DFT results

With DFT-LDA, we obtain for MoCr(110) surface (space group #221) (12.7 Å film) a work function Φ of 4.96 eV.
With DFT-LDA, we obtain for an ultrathin sheet of Ti₂Sn₃S₆Se₄ (space group #12) (1 layer) (remark: doubtful) a work function Φ of 6.19 eV.
Calculations on La₃RuIn(101̄0) surface (space group #194) (13.0 Å film) with DFT (r2SCAN) yield a work function Φ of 2.92 eV.
With HISS, we obtain for Mg₄GaSn(101) surface (space group #123) (7.6 Å film) a work function Φ of 3.93 eV.